Computed values

## rutile titanium dioxide, pair made of Ga on the Ti site and a missing O atom, charge 0, spin 1/2, about C1 symmetry, nucleus: Ti with 6 O at 1.84 to 2.06 Å, 2.82 Å from the atom with the most spin
r2SCAN on HSE06 geometries results
remark: hardly checked against measurements for such a metal; the defect's images may have set the spin's place; the orbital term is left out, and may be large; in a test radical the isotropic part was over 25% off the all-electron value
axial ⁴⁷Ti hyperfine coupling b (A∥ = a + 2b): -1.61 MHz